DFT results

RPBE on rescaled rev-vdW-DF2 geometries gives a single substitutional Mo impurity in the surface plane of Cu(110) (remark: the same calculation in rev-vdW-DF2 missed its lab check on pure metals; magnetic, but relaxed without spin) a substitution energy (Mo taken from solid Mo, Cu returned to solid Cu) of 2.72 eV and a segregation energy (from the like site 3.7 Å deep, negative if this site is favored) of 0.99 eV.

r²SCAN+rVV10 gives interstitial H near the interface of h-BN on monolayer MoS2 (3.6 Å into the h-BN from interface 2, bonded to 1 N at charge +1, bonded to 2 B at charge -1) (remark: one site in one model; shallow levels aren't counted; includes a wider rearrangement of the stack) a stable charge across the gap of monolayer MoS2 of 1 e.

rev-vdW-DF2 predicts that AlH(CH3CH(CH3)O) adsorbed on Al-terminated γ-TiAl(110) has a shortest bond from adsorbate Al to surface Ti of 2.67 Å, a shortest bond from adsorbate Al to surface Al of 2.78 Å, a shortest bond from adsorbate O to surface Al of 1.88 Å, a C-C bond length within the adsorbate of 1.52 Å, a Al-O bond length within the adsorbate of 1.87 Å and a C-O bond length within the adsorbate of 1.46 Å.

ωB97M-V/SMD//B3LYP-D4 gives the aqueous cleavage of the Si-O bond of SiH(SiH3)2-OH (a cluster model of silicon) by HF with H3O⁺ (3 further explicit waters, etchant at 1 mol/L, its parts already together, associative path) (remark: this method missed its lab check) a Gibbs energy barrier at 25 °C (largest rise from the reactants or any minimum reached first) of 43.1 kJ/mol and a log10 of the Eyring rate per bond in s⁻¹ (25 °C, 1 mol/L of preassociated etchant) of 5.2.